Computed values

r2SCAN meta-GGA gives Pd$_3$Ag$_5$Pt$_2$Nb$_2$ [Cm] a density of states within about 0.4 eV of the Fermi level of 0.582 states/eV per atom, a shear modulus (Hill average) of 46.41 GPa, a Young's modulus (Hill average) of 126.8 GPa, an energy of mixing from NbPtPd4 and NbPtAg4 in the Cmmm structure of -31.35 meV/atom, a Poisson's ratio (Hill average) of 0.366 and a longitudinal speed of sound in a polycrystal of 4.240 km/s.